## BN (space group No. 187), free-standing 2D crystal, N = 2 layers
GGA-PBEsol results
remark: doubtful
electron affinity: 1.56 eV
experiment: BN (cubic, F-43m): electron affinity = -0.3 eV

## wurtzite AlAs (space group P63mc), (10-10) surface, 10.4 Å film
HSE06@PBE results
electron affinity: 3.52 eV
experiment: AlAs (F-43m): electron affinity = 3.5 eV (300 K)

## ZnSiN2(11-20) slab (space group No. 156), thickness t = 4.6 Å
GGA-PBE results
electron affinity: 4.44 eV

## Ba2SnO4, film with its surfaces parallel to the (001) planes, ca. 13 Å thick, outermost barium exchanged for strontium
r²SCAN results
electron affinity: 1.26 eV

## As4P3Br3, free-standing 2D crystal
optB86b-vdW results
remark: doubtful
electron affinity: 4.67 eV

## MgZn4S5 (space group I-4), (100) surface, 4.3 Å film
PBEsol+D3 results
electron affinity: 4.10 eV

## Pb3SSeTe (space group P3m1), (11-20) surface, 8.6 Å film
DFT-LDA results
electron affinity: 3.97 eV

## BAs (space group No. 156), free-standing 2D crystal, N = 2 layers
DFT-LDA results
remark: doubtful
electron affinity: 4.34 eV

## AlNO4(0 0 1) slab (space group No. 4), thickness t = 7.9 Å
GGA-PBEsol results
electron affinity: 6.35 eV

## Si2N2O (space group Cmc21), (010) surface, 11.0 Å film
GGA-PBE results
electron affinity: 3.42 eV

## PbCdSSe(11-20) slab (space group No. 156), thickness t = 4.1 Å
rVV10 results
electron affinity: 4.59 eV

## Ga5AlN6 (space group P31m), (10-10) surface, 9.5 Å film
HSE06@PBE results
electron affinity: 3.45 eV

## GeSb2Se4 (space group No. 160), free-standing 2D crystal, 1-layer slab
r²SCAN results
remark: doubtful
electron affinity: 4.67 eV

## β-Si3N4(0001) slab (space group No. 176), thickness t = 5.8 Å
HSE06@PBE results
electron affinity: 3.35 eV
experiment: Si3N4 (amorphous): electron affinity = 2 eV

## HfGeO4 (space group Cmmm), (100) surface, 13.1 Å film
optB88-vdW results
electron affinity: 6.90 eV

## MgCd2Se3(10-10) slab (space group No. 186), thickness t = 7.5 Å
revPBE results
electron affinity: 4.06 eV